formula; symmetry; case; theory; remark; result
Hf3Ta3BC5; Cm; Ta-site Ti (Ti_Ta) (next to 1 B and 5 C), doped with 11.1% titanium; r²SCAN; -; electronic DOS in a window of about ±0.4 eV centered on the Fermi energy 0.235 states/eV per atom
TiNb2Al9(100) surface; C2/m; 20.4 Å slab; LDA; -; WF 4.5 eV
Cs4HfZrI12; R-3m; neutral vacancy on the I sublattice (V_I) (next to 1 Hf), 36-atom supercell, elemental reference states; GGA-PBEsol; -; formation energy 2.5 eV
TiTaNbC3; Imm2; -; MACE-MPA-0 (machine-learned potential); -; B_0 322 GPa
SrBi2O4; -; sheet; SevenNet-l3i5 (machine-learned potential); -; formation energy from the elements -1.7 eV atom⁻¹
ordered Zr0.6Ti0.4C(010) surface; C2/m; 4.6 Å slab; GGA-PBE; -; calculated band gap E_g 0.0 eV
ZrGe2Si3N8; Pm; -; LDA; -; electron effective mass 0.55 m0
ScSbSe2Te; R3m; isolated sheet, 2 monolayers; LAK; doubtful: so small a gap may close between the k-points; calculated band gap E_g 0.1 eV
TaMo3N4; P-3m1; -; r²SCAN; -; cell volume per atom 10 Å^3/atom
SrAlGe; P-6m2; neutral Al antisite on the Ge site (Al_Ge), 24-atom simulation cell; r²SCAN; -; electronic DOS in a window of about ±0.4 eV centered on the Fermi energy 0.351 states/eV per atom
Na2Li4CdCl8; I4/mmm; -; GGA-PBE; -; elastic-constant Debye temperature T_D 267.6 K
ScLuO3; -; (001) slab, roughly 12 angstroms thick, using the ordered phase's crystallographic axes, outermost oxygen atoms replaced by sulfur; PW91; -; ionization potential 5.6 eV
monoclinic indium monoselenide; -; isolated sheet, 1-layer slab; LDA; doubtful: it includes the strain energy of another functional's geometry; formation energy from the elements -0.4 eV atom⁻¹
GaBP2; R3m; (11-20) surface, 7.0 Å film; optB88-vdW; -; ionization potential 5.4 eV
willemite-II silicon nitride; -; neutral Si antisite on the N site (Si_N), supercell size: 28 atoms, chemical potential limit: Si-rich; MACE-MPA-0 (machine-learned potential); -; formation energy 4.7 eV
Mg3PAs; Pmm2; neutral As-on-P antisite, 30-atom cell; GGA-PBEsol; -; "calculated largest gap near E_F 1.171 eV; calculated electronic gap between occupied and empty levels 1.171 eV"
CdZn2Se3(11-20) surface; P3m1; 6.1 Å slab; LDA; -; surface energy per unit area 0.5 J/m2
CoMoSi4; Cmmm; -; LDA; -; magnetic moment 0.0 μB per atom
WVO4(100) surface; Cmmm; 13.3 Å slab; GGA-PBE; -; surface energy per unit area 0.8 J/m2
cubic SrTiO3; Pm-3m; neutral Sr vacancy, 35-atom cell; GGA-PBEsol; -; "mean outward NN displacement Δr around the defect 0.079 Å; displacement d_max of the most displaced host atom 0.094 Å"
SnO2; -; In substituting for Sn in a sheet, 14.3% In; HSE; -; WF 8.9 eV
MgZnTe2; P-4m2; -; PBE0; doubtful: it includes the strain energy of another functional's geometry; ZnTe–MgTe mixing energy (F-43m endmembers as reference) 13.38 meV atom⁻¹
KAlMo2O8; P-3m1; (10-10) surface, 9.7 Å film; GGA-PBEsol; -; E_vac − E_CBM 5.9 eV
Cs2FI; P4/mbm; -; GGA-PBEsol; -; electron effective mass 0.36 m0